Computed values

Calculations on substitutionally W-doped Zn₂SnO₄ (P₄₁₂₂) (12.5% of Zn sites, 3.1×10²¹ cm⁻³) (periodic supercell, dopant charge state q = 0, site next to 6 O, undoped r2SCAN cell parameters, site point group 2, SOC not included) with LAK on r2SCAN geometries (remark: not checked against measurements; one dopant per cell can't show mixed charge states) yield a n/ND of 1.

Calculations on c-SrTiO₃:Ta (Pm-3m) with Ta_Ti on 12.5% of Ti sites, 2.1×10²¹ cm⁻³ (periodic charge-neutral doping, pristine r2SCAN lattice constants, SOC not included) with TASK on r2SCAN geometries (remark: not checked against measurements; forms that distort the whole host were lower) yield a n/ND of 1.

With HSE06 on r2SCAN geometries, we obtain for bromine-doped cubic-phase ZnS (F-43m) (Br on 3.12% of S sites, 8.0×10²⁰ Br atoms per cm³) (periodic charge-neutral doping, pristine r2SCAN lattice constants, SOC not included) (remark: not checked against measurements) a n/ND of 1 and a calculated undoped band-gap energy Eg0 of 3.357 eV.

With r2SCAN, we obtain for F-43m AlP containing 7.6×10²⁰ cm⁻³ of Se_P defects (3.12% of P sites) (periodic charge-neutral doping, pristine r2SCAN lattice constants, SOC not included) (remark: not checked against measurements) a n/ND of 1.